{"formula": "hexagonal Ba₅Al₅P", "sg": "P6̄m2, #187", "case": "P_Al⁰ (6-fold site), pure-element reservoirs, 44-atom supercell", "xc": "r2SCAN", "energy of formation [eV]": -0.4}
{"formula": "Co2Ni5Pd", "sg": "Pm", "xc": "EAM (force field)", "arithmetic mean of the Voigt and Reuss shear moduli [GPa]": 68.31, "VRH-averaged elastic modulus E [GPa]": 181.1, "maximum zone-centre phonon frequency ω_max of the modelled cell [cm⁻¹]": 309.5, "alloy formation enthalpy from the R3̄m parent compounds CoNi₃ and CoPd₃ [meV atom⁻¹]": 31.52, "Poisson's ratio (Voigt–Reuss–Hill average)": 0.326, "longitudinal wave speed cL in a polycrystal [km s⁻¹]": 5.330}
{"formula": "PtTe", "case": "thin film exposing the (101) face, t ≈ 14 Å, outermost Te atoms replaced with S", "xc": "r2SCAN", "E_vac − E_VBM [eV]": 5.6}
{"formula": "(100) tetragonal Si₇C surface", "sg": "I4̄2m, #121", "case": "film thickness 7.8 Å", "xc": "PBEsol", "workfunction [eV]": 4.8}